First-principles data

Compound, Space group, Case, Method, Electron mobility calculated with full electron–phonon matrix elements [cm2/V·s]
In2TeS2, I4_1md, carriers: electrons, "full matrix elements in PBEsol, on HSE06's bands", 210